Computed values

Ru(0001) (one adatom), reaction Ru* + 2 Hhfac(g) → Ru(hfac)2(g) + H2(g) at the added Ru atom (originally bonded to 3 Ru), 1.57 nm² surface cell; RPBE//r2SCAN+rVV10 (remark: not checked against measurements; its electronic state is in doubt); net reaction energy per atom removed 0.57 eV
a-HfO2 surface, no adsorbates, reaction Hf* + 4 CF3COOH(g) → Hf vacancy holding 4 H + Hf(CF3COO)4(g) at a top Hf atom (originally bonded to 5 O), 1.19 nm² surface cell; ωB97M-V//r2SCAN+rVV10 (remark: r2SCAN+rVV10 missed its lab check on which materials etch; one patch of a glass that a learned potential made); net reaction energy per atom removed -3.18 eV
fluorine-terminated m-ZrO2(-111) with a F surface density of 18.0 nm⁻², reaction Zr* + 4 F* + 3 CH4(g) → Zr vacancy + ZrF(CH3)3(g) + 3 HF(g) at a top Zr atom (originally bonded to already come out onto the surface, 6.4 Å from its site, and has 6 F), reconstructed surface, 1.33 nm² cell; r2SCAN+rVV10 (remark: this method missed its lab check on which materials etch; the surface has many rebuilt forms, and lower ones may exist; the surface is metastable, as it has a lower form); net reaction energy per atom removed 9.96 eV
non-crystalline HfF4, reaction Hf* + 4 F* + HCOOH(g) → Hf vacancy + HfF3(HCOO)(g) + HF(g) at a top Hf atom (originally bonded to 6 F), 1.39 nm² surface cell; rev-vdW-DF2//r2SCAN+rVV10 (remark: r2SCAN+rVV10 missed its lab check on which materials etch; one site of one small amorphous model); net reaction energy per atom removed 2.48 eV
bare NiO(100), reaction Ni* + 2 HCOOH(g) → Ni vacancy holding 2 H + Ni(HCOO)2(g) at a top Ni atom (originally bonded to 5 O), 1.38 nm² cell; HSE06-D3(BJ)//r2SCAN+rVV10 (remark: r2SCAN+rVV10 missed its lab check on which materials etch; another spin state is close in energy); net reaction energy per atom removed 1.17 eV
(100) face of β-ZrF4, reaction Zr* + 4 F* + 3 Si(CH3)3(OCH3)(g) → Zr vacancy + ZrF(OCH3)3(g) + 3 SiF(CH3)3(g) at a top Zr atom (originally bonded to 6 F), 1.54 nm² surface cell; r2SCAN+rVV10 (remark: this method missed its lab check on which materials etch); net reaction energy per atom removed 3.17 eV
CuCl2(001) slab, reaction Cu* + 2 Cl* + TMEDA(g) → Cu vacancy + CuCl2(TMEDA)(g) (TMEDA = tetramethylethylenediamine) at a top Cu atom (originally bonded to 4 Cl), 1.67 nm² surface cell; rev-vdW-DF2//r2SCAN+rVV10 (remark: not checked against measurements; a lower magnetic state may exist; its electronic state is in doubt); net reaction energy per atom removed 1.14 eV
crystalline SnF4 [I4/mmm], etch reaction SnF4(s) + NH3(g) → SnF4(NH3)(g); ωB97M-V//r2SCAN+rVV10 (remark: only r2SCAN+rVV10 has a lab check's verdict); net reaction energy per atom removed 0.67 eV
(01-12) face of α-AlF3 after addition of one AlF3 formula unit, reaction Al* + 3 F* + CH3SH(g) → AlF2(SCH3)(g) + HF(g) at the added Al atom (originally bonded to 5 F), 1.92 nm² surface cell; HSE06-D3(BJ)//r2SCAN+rVV10 (remark: r2SCAN+rVV10 missed its lab check on which materials etch); net reaction energy per atom removed 3.82 eV
crystalline ZnF2 [P42/mnm], etch reaction ZnF2(s) + pyridine(g) → ZnF2(py)(g) (py = pyridine); rev-vdW-DF2//r2SCAN+rVV10 (remark: only r2SCAN+rVV10 has a lab check's verdict); net reaction energy per atom removed 1.14 eV
NiCl2(10-14) slab, reaction Ni* + 2 Cl* + Hacac(g) → Ni vacancy + NiCl(acac)(g) + HCl(g) at a top Ni atom (originally bonded to 5 Cl), 1.44 nm² surface cell; ωB97M-V//r2SCAN+rVV10 (remark: r2SCAN+rVV10 missed its lab check on which materials etch); net reaction energy per atom removed 3.12 eV
MgF2(110) slab, reaction Mg* + 2 F* + 2 Al(CH3)3(g) → Mg vacancy + Mg(CH3)2(g) + 2 AlF(CH3)2(g) at a top Mg atom (originally bonded to 5 F), 1.58 nm² surface cell; ωB97M-V//r2SCAN+rVV10 (remark: r2SCAN+rVV10 missed its lab check on which materials etch); net reaction energy per atom removed 5.84 eV
fluorinated (10-10)-oriented wurtzite ZnO, fluorine areal density 11.9×10¹⁴ cm⁻², reaction Zn* + 2 F* + Hdmae(g) → Zn vacancy + ZnF(dmae)(g) + HF(g) (dmae = 2-dimethylaminoethoxide) at a top Zn atom (originally bonded to 4 F and 1 O), 1.34 nm² surface cell; HSE06-D3(BJ)//r2SCAN+rVV10 (remark: r2SCAN+rVV10 missed its lab check on which materials etch; the surface is metastable, as it has a lower form); net reaction energy per atom removed 2.29 eV
InF3(01-12) slab, reaction In* + 3 F* + 3 HI(g) → In vacancy + InI3(g) + 3 HF(g) at a top In atom (originally bonded to 6 F), 1.17 nm² surface cell; ωB97M-V//r2SCAN+rVV10 (remark: r2SCAN+rVV10 missed its lab check on which materials etch); net reaction energy per atom removed 1.97 eV
a-Al2O3 surface, no adsorbates, reaction Al* + 3 CH3COOH(g) → Al vacancy holding 3 H + Al(CH3COO)3(g) at a top Al atom (originally bonded to 3 O), 1.11 nm² surface cell; RPBE//r2SCAN+rVV10 (remark: r2SCAN+rVV10 missed its lab check on which materials etch; one patch of a glass that a learned potential made); net reaction energy per atom removed -2.24 eV
bulk Cu [Fm-3m], etch reaction Cu(s) + Hhfac(g) → Cu(hfac)(g) + 0.5 H2(g); r2SCAN+rVV10; net reaction energy per atom removed 2.32 eV